Simulation summary

an isolated pair of neutral N and Xe atoms, lowest electronic state found, classical scattering by the repulsive part of the potential, by centre-of-mass energy | scalar-relativistic MP2 (remark: not checked against measurements) | momentum-transfer cross section at 100 eV 3.20 Å² | momentum-transfer cross section at 300 eV 1.85 Å² | momentum-transfer cross section at 1000 eV 0.875 Å² | momentum-transfer cross section at 3000 eV 0.388 Å²
a-SiO2 (4.1 OH/nm²), reaction [C2H3O2]* + Hf(NO3)4 → NO3* + [C2H3O2]Hf(NO3)3 at a full inhibitor layer of acetic acid (bound by AcOH + OH* → C2H3O2* + H2O; 3.4 per nm²), 1.45 nm² periodic slab, gas held at 10 Pa | transition-state theory on r²SCAN+rVV10 (remark: not checked against measurements; an unconfirmed saddle; one patch of a glass that a learned potential made; the slab has a lower form; with estimated vibrations) | log10 of the frequency factor for reaction of the adsorbed molecule in s⁻¹ at 250 °C 13.1 | base-10 logarithm of the unimolecular rate constant from the adsorbed state in s⁻¹ at 250 °C -5.1
SiHMe3 adsorbed on bare CoSi2(111), ending in a Si-Co-Si trilayer, adsorbed as the whole molecule, 0.91 per square nanometre | r²SCAN+rVV10 (remark: not checked against measurements; at best metastable, as a reacted form is lower in r2SCAN+rVV10) | adsorption energy (negative if bound) -0.53 eV
surface reaction TiCl4* + SiCl3* ⟶ TiCl3* + SiCl4* on the Si-terminated C54-TiSi2(111) slab | harmonic transition-state theory on optB88-vdW//rev-vdW-DF2 (remark: the same calculation in rev-vdW-DF2 missed its lab check on barriers; further bonds break past the saddle) | log10 of the forward rate constant in s⁻¹ at 200 °C, per site at unit coverages 2.9 | log10 of the forward rate constant in s⁻¹ at 300 °C, per site at unit coverages 4.6 | log10 of the forward rate constant in s⁻¹ at 400 °C, per site at unit coverages 5.9 | log10 of the reverse rate constant in s⁻¹ at 300 °C, per site at unit coverages 9.0
an isolated pair of neutral C and Au atoms, lowest electronic state found, positive if the Au end is positive | scalar-relativistic r²SCAN | dipole moment with the atoms 1.1 Å apart -0.49 D | dipole moment with the atoms 1.2 Å apart 0.14 D | dipole moment with the atoms 1.3 Å apart 0.69 D | dipole moment with the atoms 1.4 Å apart 1.12 D | dipole moment with the atoms 1.5 Å apart 1.43 D | dipole moment with the atoms 1.6 Å apart 1.62 D
F-terminated amorphous Al2O3 (7.2 F nm⁻²), Cl atom (bonded to Si, and to Al of the surface) of intact adsorbed SiH2Cl2, at a coverage of 0.90/nm² | HSE06 ΔSCF on r²SCAN+rVV10 geometries (remark: not checked against measurements; one small patch, and a learned potential made the glass; the surface is metastable, as it has a lower form) | Cl 2p3/2 CLS vs. Si-bonded Cl in gas-phase SiH2Cl2 0.42 eV
wurtzite Al0.67Sc0.33N with Y on 8.33% of the cation sites, (0001) film at +3% biaxial strain, one quasi-random Al28Sc16Y4N48 cell | DFT (PBEsol) (remark: not checked against measurements) | lattice parameter a 3.433 Å | unit-cell edge c 4.719 Å
β-MoSi2, B at an interstitial site (B_i) | hybrid DFT (HSE06) (remark: an unsure finite-size correction; a lower state may be missing; a charge may not be stable; this method missed its lab check on levels) | zero-phonon line energy E_ZPL for capture of a hole by the defect with charge +2 0.32 eV | relaxation energy E_rel (hole capture, initial charge +2) 0.09 eV | free-to-bound emission peak (radiative hole capture, initial q = +2) 0.23 eV | emission FWHM at 300 K for hole capture in charge state +2 0.16 eV
one Y atom on free-standing monolayer 1H-TaS2 with O in place of one S of the upper face, where it lands from below | rev-vdW-DF2 | Bader partial charge of yttrium 1.76 e | atomic moment of yttrium by Hirshfeld analysis 0.00 Bohr magnetons | net spin magnetization 0 Bohr magnetons | distance of closest approach between Y and S atoms 2.46 Å | distance of closest approach between Y and Ta atoms 3.43 Å
electron-induced heterolytic cleavage TiF3Cl → TiF3⁺ + Cl⁻ in the gas phase | ωB97M-V//ωB97X-D3(BJ) (remark: not checked against measurements) | thermodynamic threshold energy at 0 K 9.78 eV
SiH2Cl2 + SiH2I2 → SiHCl2I + SiH3I TS (ligand exchange, gas phase), along the singlet reaction coordinate | ωB97X-D3(BJ) | imaginary frequency magnitude 143 cm^-1 | length of the additional Si–Si bond between the two reactants 2.91 Å | Mayer bond order for the extra Si-Si bond linking the two reactants 0.20 | net charge of the first reactant fragment from Hirshfeld population analysis 0.07 e
Ir adatom on freestanding perfect graphene, biaxially stretched by 4% | HSE06+rVV10 on r²SCAN+rVV10 geometries (remark: not checked against measurements) | energy barrier for passing through the monolayer from the landing site 4.85 eV
polar orthorhombic HfO2 (space group Pca2_1) with 12.5% of the cations replaced by Y and 12.5% by Ta, 0 GPa, Hf24Y4Ta4O64 quasirandom supercell, single configuration, single domain, 1-axis on the long axis, 3-axis on the polarization vector as defined from cubic fluorite | hybrid DFT (HSE06) (remark: not checked against measurements) | piezoelectric coefficient d33 -2.0 pm/V | piezoelectric coefficient d31 -6.0 pm/V | piezoelectric coefficient d32 -1.4 pm/V | piezoelectric coefficient d15 -4.6 pm/V | piezoelectric coefficient d24 6.4 pm/V | film piezoelectric modulus d33,f under substrate clamping, along c -3.79 pm/V
bare (110) face of tungsten, Hf(NO3)4 adsorbed on a full inhibitor layer of aniline (bound by aniline → C6H6N* + ½ H2; 2.0 per nm²), less one molecule per cell,, 1.48 nm² supercell | transition-state theory on optB88-vdW//r²SCAN+rVV10 (remark: not checked against measurements; the adsorbed precursor is ionized, so this holds only at about one per cell; with estimated vibrations) | activation energy of non-dissociative desorption at 250 °C (Arrhenius) 0.92 eV | 150 °C rate constant for desorption as the intact molecule, as log10(k/s⁻¹) 6.7 | 250 °C rate constant for desorption as the intact molecule, as log10(k/s⁻¹) 8.8 | 350 °C rate constant for desorption as the intact molecule, as log10(k/s⁻¹) 10.2
aqueous-phase rupture of the Ge–O linkage in Ge(OH)3-OSi(OH)3, a cluster mimicking the oxide on SiGe, by the OH⁻ anion, 3 additional explicit water molecules, 1 M etchant, associative mechanism | LC-ωPBE-D3(BJ)/SMD//B3LYP-D4 (remark: this method missed its lab check) | Gibbs energy of activation at 25 °C taken as the largest increase from the reactants or any preceding minimum 31.4 kJ mol⁻¹ | log10(k_Eyring/s⁻¹) per bond at 25 °C with 1 mol/L etchant 7.3
WC in No. 187, diffusion of interstitial Cu | DFT (r2SCAN) (remark: not checked against measurements) | Em in the (001) plane 3.95 eV | upper limit on the migration energy for diffusion in all three dimensions 5.60 eV | E_sol of Cu at the highest saddle point (μ_Cu = E_bulk) 10.33 eV
Rh substituting for Al at the Σ3 (111)[1-10] symmetric tilt grain boundary in RhAl with the CsCl structure, Γ = 1/0.61 nm⁻² (antisite atoms) | DFT (r2SCAN) (remark: not checked against measurements; the fracture surfaces are metastable) | segregation energy at the free surface minus that at the interface per antisite atom (both negative if bound), for the most stable site on either fracture surface -0.61 eV | work-of-separation change per unit area with the antisite atom at its lowest-energy site on either fracture surface -0.16 J m⁻² | antisite segregation energy to the free surface relative to a substitutional site in bulk RhAl, most stable site on either fracture surface (negative if bound) -1.11 eV
HfO2 in the polar orthorhombic Pca2₁ phase with Sr on 6.25% of the cation sublattice, layered by filling adjacent cation planes ⊥ b in turn, and charge-compensating vacancies on 3.12% of O sites, Hf30Sr2O62 supercell, cell shape and volume relaxed to zero stress | r²SCAN+rVV10 (remark: not checked against measurements) | calculated energy gap (counting any defect levels) 3.89 eV
reaction Ni(iPr-dad)2* → Ni(iPr-dad)* + iPr-dad* on Ni/Si-terminated NiSi(111), iPr-dad: 1,4-diisopropyl-1,4-diazabutadiene | harmonic transition-state theory on rev-vdW-DF2 (remark: this method missed its lab check on barriers; the path may rise further; only an estimate, as no saddle converged) | base-10 logarithm of the forward reaction rate constant in s⁻¹ at 200 °C 8.4 | base-10 logarithm of the forward reaction rate constant in s⁻¹ at 300 °C 9.0 | base-10 logarithm of the forward reaction rate constant in s⁻¹ at 400 °C 9.5 | base-10 logarithm of the reactive sticking coefficient at 300 °C 0.0
one Ca atom on free-standing pristine monolayer 1T-PtS2, at the transition state for passing through | r²SCAN+rVV10 | atom-to-midplane distance of the sheet 1.26 Å | Bader partial charge of calcium 1.41 e | atomic moment of calcium by Hirshfeld analysis 0.00 Bohr magnetons | net spin magnetization 0 Bohr magnetons | distance of closest approach between Ca and S atoms 2.48 Å | distance of closest approach between Ca and Pt atoms 2.57 Å
gaseous SbCl2Br, name: bromodichloroantimony | ωB97X-D3(BJ) | Sb–Cl distance (center to ligand) 2.320 Å | distance between Sb and Br 2.466 Å | angle between the Sb–Br and Sb–Cl bonds 97 degrees | Cl–Sb–Cl angle 97 degrees
amorphous phase of InGaZnO4 (270 K/ps quench), O atom (bonded to 1 Ga and 2 Zn; 3.32 Å from the defect) at an O vacancy holding one H (charge +1; as H on metal; the missing O was bonded to 2 In and 2 Zn; nearest metals In at 1.9 Å, In at 2.4 Å, Zn at 2.8 Å, Zn at 2.8 Å and Zn at 3.0 Å) | DFT (r2SCAN) (remark: not checked against measurements; a learned potential made the glass; without the cell's charged background, about 0.2 eV higher per unit of positive charge; with the core hole its sign may differ) | initial-state oxygen 1s core-electron binding energy minus its mean value in the film without defects -0.43 eV | initial-state O 1s core-level binding energy shift relative to the same atom in the defect-free structure 0.12 eV
amorphous gallium zinc oxide with an atomic Ga:Zn ratio of 5:1, O atom (bonded to 3 Ga; 3.76 Å from the defect) at an O vacancy holding two H (charge +2; as one H on metal and a hydroxyl; the missing O was bonded to 2 Ga and 2 Zn; nearest metals Ga at 1.8 Å, Zn at 2.2 Å, Ga at 2.3 Å, Zn at 2.5 Å and Ga at 3.2 Å) | LAK on r²SCAN geometries (remark: such values missed their lab check; a learned potential made the glass) | ¹⁷O C_Q 3.99 MHz
gas-phase DEA reaction CF3CO + e⁻ → CF2CO + F⁻, parent molecule: trifluoroacetyl radical | ωB97M-V//ωB97X-D3(BJ) (remark: not checked against measurements) | thermodynamic threshold energy at 0 K 0.50 eV